1. hydroxylated α-cristobalite SiO2(101) (single silanols, 4.9 OH/nm²), band of the bend of OH bonded to Si (mixed with the Si-O stretch of OH bonded to Si; motion of the slab's own bonds; the higher in wavenumber of 2 such; one mode per cell) at the reacting site after the step O-HfCl3* + H2O2 → O-HfCl2(OOH)* + HCl (earlier: HfCl4 binds at O-H and loses Cl as HCl), 1.6 nm² per periodic cell: r2SCAN+rVV10 (remark: such values missed their lab check in r2SCAN+rVV10; the product may have lower forms) harmonic frequency ω 975 cm⁻¹